DFT results

According to GGA-PBEsol, the band of the antisymmetric C-H stretch of CH3 bonded to Si (6 modes per cell) at the reacting site after the step O-H* + SiMe3Cl → O-SiMe3* + HCl on hydroxylated (0001) surface of α-Al₂O₃ at a bridging OH coverage of 15.3 nm⁻² (A_cell = 1.4 nm²) (remark: not checked against measurements; the product may have lower forms; rough, from few k-points) has an IR band intensity per simulation cell (sum over both field directions parallel to the surface) of 50 km/mol.
According to r2SCAN+rVV10, the band of the bend of OH bonded to Si (mixed with the motion of the slab's own bonds; Si-O stretch of OH bonded to Si; the 2nd highest in wavenumber of 3 such; one mode per cell) at the reacting site before the step O-H* + Si(nPr)(OMe)3 → O-Si(nPr)(OMe)2* + MeOH on a-SiO₂ (4.1 OH/nm²) (A_cell = 1.5 nm²) (remark: not checked against measurements; one small patch, and a learned potential made the glass; less sure, as it couples to atoms that were held) has an absolute IR intensity A per cell (E-field perpendicular to the surface) of 67 km/mol.
According to rev-vdW-DF2, the band of the Si-H stretch of SiH bonded to three C (5 modes per cell) at the reacting site before the step Si-H* + HfCl4 → Si-HfCl3* + HCl on 4H-SiC(0001) slab with one H adsorbed on every first-layer Si atom (A_cell = 1.0 nm²) (remark: not checked against measurements) has an absolute IR intensity A per cell (E-field perpendicular to the surface) of 74 km/mol.
At the rev-vdW-DF2 level, the band of the symmetric C-H stretch of CH3 bonded to N (6 modes per cell) at the reacting site after the step Ge-H* + Hf(NMe2)4 → Ge-Hf(NMe2)3* + HNMe2 on H-terminated Ge(100)-(2×1) (one H per dimer atom) (A_cell = 1.3 nm²) (remark: not checked against measurements; the product may have lower forms) shows an absolute IR intensity A per cell (E-field perpendicular to the surface) of 75 km/mol.